Simulation summary

Task: estimate the r2SCAN+rVV10 result for ZrO₂ in the tetragonal P42/nmc structure with La replacing 6.25% of the cations, charge-balanced by vacancies on 1.56% of the O sites (in-plane cell vectors of the polar phase's (111) plane scaled by +1% biaxial strain, own orientation of lowest energy, one special quasi-random Zr₃₀La₂O₆₃ cell).
Answer: cell volume normalised by the number of cation sites 34.63 Å3 and mean in-plane stress (tensile positive) 2.5 GPa